Simulation summary

- Ag2MgSiSe4 (Pc): r²SCAN+rVV10 density 4.90 g/cm³, cohesive energy 3.57 eV/atom
- Zn7Ru(O2)8 (R-3): r²SCAN formation energy -0.82 eV per atom
- MoSi15(CN2)8N16 (P1): r²SCAN (remark: the magnetic order is undecided) largest atomic moment 0.94 μB, magnetisation 0.03 T, lead of parallel spins over the best other order 0.0 meV per magnetic atom
- Na2P2S6 (P21/m): r²SCAN density 2.07 g/cm³, energy above competing phases -10 meV/atom, cohesive energy 3.35 eV/atom
- BaSrInNbO6(110) (F-43m): r²SCAN surface energy 1.39 J/m²
- Ti5P3 (P63/mcm): r²SCAN formation energy -1.21 eV per atom
- YAl2N3 (Cmc21), (310) surface: r²SCAN surface energy 1.91 J/m²
- Al5Sb3Te3(13-1) (Cm): r²SCAN+rVV10 surface energy 0.70 J/m²
- BaYTl2 (P4/mmm): r²SCAN+rVV10 bulk modulus 43 GPa
- La16Mo7TeO48 (Cm): HSE volume 16.1 Å³ per atom
- Zr4CoCu (I422): r²SCAN density 7.24 g/cm³, energy above competing phases 49 meV/atom, cohesive energy 5.35 eV/atom, states at Fermi level 0.97 per eV per atom
- MgNbFe4 (F-43m): GGA-PBEsol bulk modulus 187 GPa